Simulation summary

the hcp Ru(0001) / δ-Ni2Si(010) junction (from bottom to top, interface supercell of 11:2 surface cells, strain no more than 1.8%, close-packed rows 1° off those of the crystal before) was studied in PBEsol (remark: the same calculation in r2SCAN missed its lab check; an idealized interface), where its work of adhesion between the lower Ru and the upper Ni2Si equals 4.57 J/m². One impact of a neutral 5 eV Cl atom on Si(100)-(2×1), with one F on each dimer atom (incident along the normal, on a line that passes 1.31 Å from Si 2.5 Å below the top and 0.63 Å from Si 3.9 Å below the top, slab at 0 K, depths below the host's highest atom, negative above it) was studied in r2SCAN molecular dynamics (remark: one trajectory, not a mean), where its projectile depth in the 73.8 fs snapshot equals -0.23 angstrom, its projectile depth in the 86.4 fs snapshot equals 0.39 angstrom, its projectile depth in the 97.7 fs snapshot equals 0.82 angstrom, its projectile depth in the 106.5 fs snapshot equals 1.05 angstrom, its projectile depth in the 175.5 fs snapshot equals 0.81 angstrom and its projectile depth in the 229.5 fs snapshot equals -0.43 angstrom. Within r2SCAN-D4/SMD//B3LYP-D4, hydrolytic cleavage of the silicon–oxygen bond of the SiO2 model compound Si(OH)3-OSiF3 by H3O⁺ in aqueous acid (3 additional explicit H₂O, etchant at 1 mol L⁻¹, associative reaction path) (remark: this method missed its lab check; probably too high, as the hydronium must stay beside the bond) is found to have a Gibbs free energy of the reactant complex relative to the separated reactants at 25 °C of 24.5 kJ mol⁻¹, a relative Gibbs energy of TS1 (Si-O formation, 25 °C, separated reactants taken as zero) of 61.6 kJ mol⁻¹, a G(adduct intermediate) − G(separated reactants) at 25 °C of 59.3 kJ mol⁻¹, a ΔG_TS2 (Si-O breaking + H transfer, T = 25 °C, relative to the free reactants) of 75.1 kJ mol⁻¹ and a Gibbs free energy of the product complex relative to the separated reactants at 25 °C of 41.0 kJ mol⁻¹. the dissociation of adsorbed Ti(C6H6)(NH3) into adsorbed Ti(C6H6)(NH2) and H on the N/Ti-terminated TiN(100) surface was studied in rev-vdW-DF2 (remark: this method missed its lab check), where its transition-state energy relative to the adsorbed reactant equals 0.38 eV. Within rev-vdW-DF2//r2SCAN+rVV10, Ti(NEtMe)4 adsorbed on hydroxylated α-Al2O3(0001), with 15.3 bridging OH per nm² (non-dissociative adsorption, θ = 0.73 nm⁻²) (remark: not checked against measurements) is found to have a binding energy to the surface (negative if bound) of -0.84 eV. the aqueous conversion of [Ti(C4H5O4)(OH)3(H2O)] (octahedral, singlet, ligand bound by 2 carboxyl O, protonated at carboxyl O) to [Ti(C4H5O4)(OH)3(H2O)2] (octahedral, singlet, ligand bound by 1 carboxyl O, protonated at carboxyl O) (balanced by liquid water; ligand, in any protonation state: succinate) was studied in ωB97M-V/SMD//B3LYP-D4 with 12 explicit outer waters and a learned potential's vibrations (remark: not checked against measurements; unsure by about 10 kJ/mol), where its change in standard Gibbs free energy at 25 °C equals 14.0 kJ mol⁻¹. Within r2SCAN, W on In's site near the interface of amorphous HfO2 on amorphous In3GaZn2O8 (3.0 Å into the amorphous In3GaZn2O8 from interface 1) (remark: one site in one model; one charge is only metastable; the glass itself may hold the carrier; the same calculation in HSE06 missed its lab check) is found to have a (+3/+2) charge transition level above the a-In3GaZn2O8 VBM of 1.26 eV. Within ωB97M-V//r2SCAN+rVV10, the reaction O-H* + Hf(NMe2)4 → O-Hf(NMe2)3* + HNMe2 (Hf(NMe2)4 = tetrakis(dimethylamido)hafnium) at a full inhibitor layer of methanesulfonic acid (bound by MeSO3H + OH* → CH3SO3* + H2O; 4.2 per nm²), less one molecule per cell, on amorphous HfO2 with 6.7 OH/nm² (1.19 nm² supercell) (remark: not checked against measurements; one patch of a glass that a learned potential made; the reference layer relaxed to a lower form; the separated products may be too high) is found to have an overall reaction energy, separated reactants to separated products of -1.04 eV.